formula, symmetry, system, functional, remark, result
Cu2GeSe3, P31m, "Si substituting for Ge, 1 in 6", HSE06, -, energy of substitution -0.3 eV
Cd4ZnSe2Te3, Imm2, "(010)-oriented surface, 4.4 Å thick layer", HSE06, -, surface formation energy 0.2 J m-2
CdZn3S3Se, Cm, -, PBEsol, -, harmonic mean of the directional hole effective masses 0.358 m0; G_Hill 26.90 GPa; E_VRH 71.51 GPa; Poisson's ratio (Hill) 0.329; longitudinal sound velocity vl (polycrystalline) 4.733 km/s
BaIrAl4, Pmma, -, HISS, -, average DOS within approximately ±0.4 eV of the Fermi level 0.264 states/eV per atom
sodium lithium rhodium hydride (Na2LiRhH6), P-3m1, "Ca replacing Na, site fraction 1/6", DD-r2SCANH, doubtful, total spin magnetic moment of the cell 0.250 μB; highest spin moment of any atom 0.026 μB
UNCl, P4/nmm, "(100) surface, 3.8 Å film", PBEsol+SOC, -, net spin moment 0.6 μB per atom
Cs2La2SSe3, P3m1, "Bi substituting for Se (site 3 of 3), 1 in 12", PBEsol, -, total spin magnetic moment of the cell 1 μB; highest spin moment of any atom 0.451 μB
niobium molybdenum lead germanide (Nb3Mo3PbGe), R3, -, PBEsol, -, cell volume per atom 17 A^3/atom
Hf-Au compound HfAu2, I4/mmm, "neutral Hf vacancy, 27-site supercell, μ_Hf at the Hf-rich limit", r²SCAN, -, defect formation enthalpy ΔHf 1.3 eV
Hf-Zr-Ag-Au compound Hf4Zr8AgAu3, I4/mmm, -, r²SCAN, -, formation enthalpy -0.3 eV/atom
Pb2Sn2TeSe3, Cm, -, GW (G0W0 from r2SCAN), -, calculated VBM–CBM gap 0.8 eV
strontium scandium titanium oxide (Sr3ScTi2O9), P-3m1, "F replacing O (next to 2 Ti), site fraction 1/18", WC, -, average DOS within approximately ±0.4 eV of the Fermi level 0.295 states/eV per atom